Calculated properties

| Formula | Symmetry | Functional | Density of electronic states g(E) within roughly 0.4 eV on either side of the Fermi level [states/eV per atom] |
|---|---|---|---|
| BiScSe | P4/nmm, tetragonal | AM05 | 0.539 |